Compound; Symmetry; Case; Method; Remark; First (lowest) phonon-scattering resonance frequency, from phase shifts, whether sharp or broad [THz]
4H-SiC; P63mc; In on C's site, 4H polytype, hexagonal (h) C site, charge -1; HSE06 (partly with r²SCAN force constants) + T-matrix; "not checked against measurements; the defect's scattering is probably a little low; a charged defect's resonance can depend on the cell's size; from a small supercell, whose images affect the defect strongly"; 3.7